First-principles data

With r2SCAN, we obtain for a neutral missing Lu atom in LuMgAlSiO6 in Pc a net moment change per monovacancy (ΔM_vac) of 3 μB.
Calculations on a neutral missing O atom in La2CuAlO6 in R-3 with r2SCAN yield a net moment change per monovacancy (ΔM_vac) of 0.39 μB.